formula	case	functional	remark	bond strength (BDE, 0 K) [eV]
the gas-phase dissociation BHFCl → BHCl + F	-	r2SCAN-D4//ωB97X-D3(BJ)	not checked against measurements	7.06
gas-phase dissociation TiCp(OH)3 → Ti(OH)3 + Cp	-	PBE0-D3(BJ)//ωB97X-D3(BJ)	not checked against measurements	2.87
gas-phase CF3COF fragmentation yielding CF3 and FCO	parent molecule: trifluoroacetyl fluoride	CCSD(T)//ωB97X-D3(BJ)	not checked against measurements	3.86
the gas-phase dissociation Y(OMe) → Y + OCH3	-	PBE0-D3(BJ)//ωB97X-D3(BJ)	not checked against measurements; an atom's spin-orbit lowering may be too small	4.93
gas-phase dissociation SeMe → Se + CH3	-	ωB97M-V//ωB97X-D3(BJ)	not checked against measurements	2.70
gas-phase dissociation TaMeCl4 → TaMeCl3 + Cl	-	r2SCAN-D4//ωB97X-D3(BJ)	not checked against measurements	3.97
Ga + I dissociation channel of the isolated GaI molecule	-	ωB97M-V//ωB97X-D3(BJ)	not checked against measurements	3.34
gas-phase dissociation SiH3(dmae) → SiH2(dmae) + H	dmae: 2-dimethylaminoethoxo	CCSD(T)//ωB97X-D3(BJ)	not checked against measurements	3.86